First-principles data

formula	symmetry	system	method	remark	result
Sr₅Bi₃	P6₃/mcm, no. 193	substitutional yttrium impurity at the strontium site (3-fold site), 1 out of 20	DFT (PBEsol)	-	density of states N(E) averaged over approximately EF ± 0.4 eV 0.364 states/eV per atom
Sc4Sb2AsTe	P2/m	Ga substituting for Sc (next to 2 As, 3 Sb and 1 Te), 1 in 16	HSE06 hybrid DFT	-	density of states N(E) averaged over approximately EF ± 0.4 eV 0.197 states/eV per atom
MgNbCo₂	P4/mmm, no. 123	-	SevenNet-l3i5 (machine-learned potential)	-	ΔHf -0.06 eV atom⁻¹
CaPd2Ag4	I4/mmm	neutral Ag vacancy, 28-atom cell, from the pure elements	r2SCAN+D3(BJ)+SOC	doubtful: it includes the strain energy of another functional's geometry	defect formation energy 0.82 eV
La₆NO₅	C2/m, no. 12	(010) slab, d_slab = 5.4 Å	HSEsol	-	calculated band gap Eg 0.00 eV
SrPt2Cd4	P42/mnm	neutral Sr-on-Pt antisite, 28-atom cell	r2SCAN meta-GGA	-	average outward displacement of the defect's nearest neighbors 0.204 Å; maximum host-atom displacement Δr_max 0.622 Å
Cs₂SeO₃	P3̄m1, no. 164	-	r2SCAN meta-GGA	doubtful	directionally averaged hole effective mass (harmonic mean) 2.757 m0
FeCoPtNi	I4̄m2, no. 119	(100) slab, d_slab = 3.7 Å	HSE06 hybrid DFT	doubtful: the cells may be in different spin or electronic states, so their differences needn't come from the stated change	density of states N(E) averaged over approximately EF ± 0.2 eV 0.335 states/eV per atom; spin polarization near the Fermi level -31.55 %
antifluorite Li₂O	-	substitutional nickel impurity at the lithium site, 1 out of 32	DFT (PBEsol)	-	substitution energy 4.17 eV
HgTl₄S₂	P1̄, no. 2	(100) slab, d_slab = 15.5 Å	HSE06 hybrid DFT	-	electron affinity χ 2.91 eV
In₂S₃	Pbam, no. 55	2D sheet, 2-layer stack	rVV10	-	cleavage energy Ecl 0.44 J/m^2
MgPt6Al	P4/mmm	neutral Pt vacancy (next to 4 Al and 8 Pt), 32-atom cell, from the pure elements	MS-PBEl	doubtful: it includes the strain energy of another functional's geometry	defect formation energy 1.96 eV
Cd₄Zn₄Se₇Te	P3m1, no. 156	-	HSE06 hybrid DFT	-	calculated largest eigenvalue gap in the neighborhood of the Fermi level 0.709 eV; calculated energy gap between occupied and unoccupied states 0.709 eV
Ag2ZnIn2S5	Cm	(010) surface, 7.9 Å film	r2SCAN meta-GGA	-	mean NN distance 2.385 Å; slab thickness between the outermost nuclei 6.760 Å; shortest interatomic distance 2.255 Å
Hf₄FeZn	P4/mmm, no. 123	-	rVV10+SOC	-	density of states N(E) averaged over approximately EF ± 0.4 eV 0.812 states/eV per atom
Sc₂Pd₂Sn	P4/mbm, no. 127	-	MS1	-	calculated band gap Eg 0.00 eV
Hg₂Zn₃S₄Se	Cm, no. 8	(010) slab, d_slab = 7.9 Å	BEEF-vdW	-	electron affinity χ 4.58 eV
WNi₃	P6₃/mmc, no. 194	-	MS-B86bl	doubtful: it includes the strain energy of another functional's geometry	ΔHf -0.02 eV atom⁻¹
HfZrVS6	R3	neutral Hf interstitial, 36-atom cell, from the pure elements	rVV10	-	defect formation energy -3.87 eV
La8Sn5Te	I-4	neutral Sn vacancy (site 2 of 2), 28-atom cell, from the pure elements	r2SCAN meta-GGA	-	defect formation energy 3.33 eV
SrV2O6	C2/m	(110) surface, 13.4 Å film	revTPSS	doubtful: it includes the strain energy of another functional's geometry	γ_surf 0.44 J/m^2
delta-WN	P6̄m2, no. 187	substitutional ruthenium impurity at the tungsten site, 1 out of 18	r2SCAN meta-GGA	-	density of states N(E) averaged over approximately EF ± 0.4 eV 0.436 states/eV per atom
La₅Si₃O	P6₃/mcm, no. 193	substitutional fluorine impurity at the oxygen site, 1 out of 4	vdW-DF-cx	-	density of states N(E) averaged over approximately EF ± 0.4 eV 0.701 states/eV per atom
Ti₃MnPt₁₂	P4/mmm, no. 123	neutral titanium vacancy (site 1 of 2), 32-atom host supercell	DFT (PBEsol)	-	density of states N(E) averaged over approximately EF ± 0.4 eV 0.625 states/eV per atom; spin polarization near the Fermi level 12.57 %; net spin magnetisation per cell 8.977 μB; maximum local spin moment 3.941 μB